alpha-Al2O3 (space group R-3c), vacant Al site neighboring a Cl-for-O substitution, charge +1, spin 1/2, about C1 symmetry, nucleus: Al with 6 O at 1.81 to 2.01 Å, 1.92 Å from the atom with the most spin by r²SCAN on HSE06 geometries (remark: the ground state is unsure; the isotropic part lacks core polarization) -> ²⁷Al isotropic hyperfine coupling constant -15.5 MHz, ²⁷Al dipolar hyperfine coupling b (A∥ = a_iso + 2b) 0.70 MHz
wurtzite AlN (space group P6_3mc), vacant Al site neighboring an O-for-N substitution, charge +1, spin 3/2, about Cs symmetry, nucleus: Al with 4 N at 1.87 to 1.88 Å, 1.88 Å from the atom with the most spin, mean of 2 alike, the lower in isotropic coupling's size of 2 such by DFT-HSE06 (remark: a state with opposed spins is lower; the ground state is unsure; the isotropic part lacks core polarization) -> ²⁷Al isotropic hyperfine coupling constant -9.39 MHz, ²⁷Al dipolar hyperfine coupling b (A∥ = a_iso + 2b) 0.38 MHz